DFT results

At the DFT (r2SCAN) level, tetragonal NpLi$_3$O$_4$ (I4/mmm, No. 139) shows a CBM effective mass of 4.80 mₑ. At the r²SCAN+rVV10 level, KNH2SeO3 (P21/c) shows a CBM effective mass of 0.60 mₑ. At the r²SCAN+rVV10 level, triclinic C$_{22}$H$_{24}$N$_2$O$_8$ (P-1, No. 2) shows a CBM effective mass of 5.90 mₑ. According to r²SCAN+rVV10, Li2BaHfCl8 (C2/m) has a CBM effective mass of 2.90 mₑ. At the r²SCAN+rVV10 level, C14H13NO4 (Pc) shows a CBM effective mass of 10.00 mₑ. At the r²SCAN+rVV10 level, triclinic C$_{12}$H$_{10}$Cl$_2$HgN$_2$ (P-1, No. 2) shows a CBM effective mass of 2.30 mₑ. According to DFT (r2SCAN), Ac2SeF4 (R-3m) has a CBM effective mass of 0.60 mₑ. At the DFT (r2SCAN) level, orthorhombic VBaN$_2$ (Cmce, No. 64) shows a CBM effective mass of 2.60 mₑ. According to r²SCAN+rVV10, triclinic C$_{10}$H$_5$BrO$_3$ (P-1, No. 2) has a CBM effective mass of 4.40 mₑ. According to r²SCAN+rVV10, Tl2CeAg2S4 (C2/m) has a CBM effective mass of 39.00 mₑ. At the DFT (r2SCAN) level, tetragonal Cu$_4$SiP$_8$ (I4$_1$/a, No. 88) shows a CBM effective mass of 0.44 mₑ. According to r²SCAN+rVV10, tetragonal AgDyTe$_2$ (P-42$_1$m, No. 113) has a CBM effective mass of 0.48 mₑ. At the r²SCAN+rVV10 level, monoclinic AgOCN (P2$_1$/m, No. 11) shows a CBM effective mass of 1.60 mₑ. According to r²SCAN+rVV10, rhombohedral In$_3$PbNa$_3$Br$_8$ (R-3m, No. 166) has a CBM effective mass of 0.56 mₑ. According to r²SCAN+rVV10, K2SeCl8 (C2/m) has a CBM effective mass of 0.73 mₑ. At the DFT (r2SCAN) level, triclinic Hf$_3$Gd$_4$O$_{12}$ (P-1, No. 2) shows a CBM effective mass of 3.80 mₑ. At the DFT (r2SCAN) level, monoclinic ZrAg$_2$BaF$_8$ (P2/m, No. 10) shows a CBM effective mass of 0.63 mₑ. According to r²SCAN+rVV10, KYMgCl6 (P-31c) has a CBM effective mass of 3.40 mₑ. At the r²SCAN+rVV10 level, monoclinic NdTl$_3$Sb$_2$Se$_6$ (C2/m, No. 12) shows a CBM effective mass of 0.20 mₑ. According to DFT (r2SCAN), monoclinic PuAgBa$_2$O$_6$ (C2/m, No. 12) has a CBM effective mass of 9.10 mₑ. According to r²SCAN+rVV10, tetragonal ordered GaSb$_{0.5}$As$_{0.5}$ (I-42d, No. 122) has a CBM effective mass of 0.05 mₑ. According to DFT (r2SCAN), orthorhombic TaSrO$_2$N (C222$_1$, No. 20) has a CBM effective mass of 0.55 mₑ. According to DFT (r2SCAN), orthorhombic SnPtS (Pca2$_1$, No. 29) has a CBM effective mass of 0.24 mₑ. At the r²SCAN+U level, orthorhombic MoZnCsF$_6$ (Imma, No. 74) shows a CBM effective mass of 0.59 mₑ. According to r²SCAN+rVV10, rhombohedral PbLi$_2$GeBr$_6$ (R3, No. 146) has a CBM effective mass of 1.20 mₑ. According to r²SCAN+rVV10, triclinic C$_{16}$H$_{14}$O$_4$ (P-1, No. 2) has a CBM effective mass of 8.10 mₑ. According to DFT (r2SCAN), AuGeTeO6 (C2/c) has a CBM effective mass of 2.50 mₑ. At the r²SCAN+rVV10 level, triclinic C$_{20}$H$_{10}$Cl$_2$N$_2$O$_2$ (P-1, No. 2) shows a CBM effective mass of 2.90 mₑ. According to DFT (r2SCAN), AgSbSiO5 (Pnna) has a CBM effective mass of 0.39 mₑ. At the r²SCAN+rVV10 level, trigonal UAgI$_6$ (P-31m, No. 162) shows a CBM effective mass of 3.60 mₑ. According to DFT (r2SCAN), monoclinic RuZnLaSrO$_6$ (Pc, No. 7) has a CBM effective mass of 16.00 mₑ. According to DFT (r2SCAN), monoclinic Ti$_6$Li$_2$O$_{13}$ (C2/m, No. 12) has a CBM effective mass of 9.80 mₑ.